First-principles data

1. niobium arsenide (I41md, #109), shear strain of +3.38% between the [001] and [110] directions: WC strain energy 4.756 meV/atom, shear stress τ 2.888 GPa